Calculated properties

ferroelectric orthorhombic HfO2, Mg–Sc defect pair (Mg_Hf–Sc_Hf) by r²SCAN => binding energy (positive if they attract) (Mg_Hf(-2) + Sc_Hf(-1) → Mg_Hf–Sc_Hf(-3)) -0.28 eV